First-principles data

When Ca3AgIn3Sn2 in P-62m is calculated with r2SCAN meta-GGA, the electron occupation of the 4d subshell per silver atom is 9.8, the E_F-referenced center of mass of the occupied Ag 4d partial DOS is -5.22 eV, the electron occupation of the 5s subshell per indium atom is 1.3, the E_F-referenced center of mass of the occupied In 5s partial DOS is -5.61 eV, the electron occupation of the 5p subshell per indium atom is 2.5 and the E_F-referenced center of mass of the occupied In 5p partial DOS is -2.84 eV.

When LaNiCu2 in Cmcm, orthorhombic is calculated with r2SCAN meta-GGA, the mean La Bader volume is 21.8 Å³, the mean Ni Bader volume is 14.4 Å³ and the mean Cu Bader volume is 16.4 Å³.

When Na4LiNp3N8 in R-3m, rhombohedral is calculated with r2SCAN shifted to the HSE06 gap, the calculated optical absorption onset relative to E_g is 0.17 eV, the direct absorption edge (α = 10 μm⁻¹) is 2.41 eV, the linear absorption coefficient (direct transitions, 589 nm) is 4.6 per μm and the ideal PCE at 0.5 μm absorber thickness (direct transitions only) is 21.0 %.

When CsFe2Se3 in Cmcm, orthorhombic is calculated with r2SCAN + spin-orbit coupling, the anisotropy constant K is 0.16 MJ/m³ and the anisotropy energy E_ani is 0.083 meV per magnetic atom.

When NiZr6Br15 in Im-3m is calculated with r2SCAN+rVV10, the mean Ni Bader volume is 22.6 Å³, the mean Zr Bader volume is 13.9 Å³ and the mean Br Bader volume is 33.5 Å³.

When Sr5PtIn2 in Pbam is calculated with r2SCAN meta-GGA, the total DOS at the Fermi energy calculated with SOC is 0.57 per eV per atom.

We ran r2SCAN+rVV10 on C9H14F6N3P in P-1, triclinic and found that its electron occupation of the 2p subshell per carbon atom is 2.8, its occupied C 2p band center relative to the valence band maximum is -4.79 eV, its electron occupation of the 1s subshell per hydrogen atom is 0.6, its occupied H 1s band center relative to the valence band maximum is -5.02 eV, its electron occupation of the 3p subshell per phosphorus atom is 0.8 and its occupied P 3p band center relative to the valence band maximum is -7.61 eV.

When NiRhPt in Cm is calculated with r2SCAN meta-GGA, the g(E_F) is 1.14 per eV per atom.

When KNaIrBr6 in P312 is calculated with r2SCAN+rVV10, the mean K Bader volume is 21.8 Å³, the mean Na Bader volume is 9.4 Å³, the mean Ir Bader volume is 15.9 Å³ and the mean Br Bader volume is 38.7 Å³.

We ran r2SCAN+rVV10 on C18H20N2NiO4 in P-1, triclinic and found that its Pugh's ratio B/G is 2.61, its longitudinal elastic wave velocity (v_l) is 3.45 km/s, its sound velocity v_T (shear mode) is 1.74 km/s, its Debye-averaged speed of sound is 1.95 km/s, its Debye temperature θ_D is 283 K and its minimal lattice thermal conductivity (k_min) is 0.92 W/m-K.

We ran r2SCAN meta-GGA on AmTa2O7 in C2/m, monoclinic and found that its electron mass parallel to the b-axis is 2.4 m₀ and its conduction-band effective mass along a is 26 m₀.

When Ta6Mo3Fe in P21/m, monoclinic is calculated with r2SCAN meta-GGA, the minimum tantalum–iron bond distance d_min is 2.70 angstrom, the minimum tantalum–molybdenum bond distance d_min is 2.71 angstrom and the Ta–Ta nearest-neighbor distance is 2.78 angstrom.

When perovskite-type SmRh3B is calculated with r2SCAN meta-GGA, the N_5d(E_F) of Sm in states/(eV·Sm atom) is 0.073, the N_4d(E_F) of Rh in states/(eV·Rh atom) is 0.87 and the N_2p(E_F) of B in states/(eV·B atom) is 0.028.

We ran r2SCAN meta-GGA on Ca2Pd3Ge in R-3m, rhombohedral and found that its N_3d(E_F) of Ca in states/(eV·Ca atom) is 0.18, its N_4d(E_F) of Pd in states/(eV·Pd atom) is 0.13, its N_4s(E_F) of Ge in states/(eV·Ge atom) is 0.074 and its N_4p(E_F) of Ge in states/(eV·Ge atom) is 0.24.

We ran r2SCAN+U+rVV10 on AgMnH2Cl8 in C2/m and found that its electron effective mass along [001] is 1.1 m₀ and its electron mass parallel to the b-axis is 47 m₀.

We ran r2SCAN meta-GGA on Hf3Mn8In in P3m1, trigonal and found that its max. atomic-sphere spin moment m_s is 3.36 Bohr magnetons.